Within r2SCAN+U, K4NpO5 in P-1 is found to have a volume of 18 Å³ per atom. Within r2SCAN+rVV10, RbTbCdBr6 in P-31c is found to have an energy of formation of -1.7 eV per atom. Within HSE06, CsGd(NH2)4 in Cc is found to have a calculated least direct gap of 4.04 eV. InNbF6 in R-3m was studied in HSE06, where its calculated band gap equals 3.9 eV. Pd2Pt3Al2 in C2/m was studied in r²SCAN, where its mean Bader charge (Pd) equals -0.67 e, its mean Bader charge (Pt) equals -0.95 e and its mean Bader charge (Al) equals 2.09 e. Within r²SCAN, LaPdPtAl in R3m is found to have a states at the Fermi level of 0.55 per eV per atom. Within r2SCAN+rVV10, Rb2CaI2Br2 in I4/mmm is found to have a field gradient Vzz (Br) of 6.08 ×10²¹ V/m², a field gradient's asymmetry (Br) of 0.54, a quadrupole coupling size (Br) of 45.4 MHz and a highest NQR line (Br) of 23.8 MHz. Within r2SCAN+rVV10, KLi2ReBr8 in P-1 is found to have a nearest neighbours (Re–Br) of 2.49 Å, a nearest neighbours (Li–Br) of 2.54 Å and a nearest neighbours (K–Br) of 3.26 Å. RbCu4Se3 in P4/mmm was studied in r²SCAN, where its states at the Fermi level per eV per atom of its element (Cu 3d) equals 0.34 and its states at the Fermi level per eV per atom of its element (Se 4p) equals 0.53. MgMnP2O7 in P-1 was studied in r2SCAN+U, where its elastic constant (C44) equals 43.1 GPa, its elastic constant (C55) equals 39.5 GPa, its elastic constant (C66) equals 47.5 GPa, its elastic constant (C14) equals 0.7 GPa, its elastic constant (C15) equals 30.9 GPa and its elastic constant (C16) equals 0.5 GPa. Within r2SCAN + SOC, Mn2Pt9Sn in P4/mmm is found to have a magnetic anisotropy constant of 1.07 MJ/m³, a magnetic anisotropy energy of 0.62 meV per magnetic atom, a magnetic anisotropy field of 4.5 T, a magnetic hardness parameter of 1.93, a bound on the energy product of 72 kJ/m³ and a spin magnetisation of 0.60 T. Within r²SCAN, SrAg6Sb2 in P4/mmm is found to have a nearest neighbours (Ag–Sb) of 2.80 Å, a nearest neighbours (Ag–Ag) of 2.85 Å and a nearest neighbours (Sr–Sb) of 3.57 Å.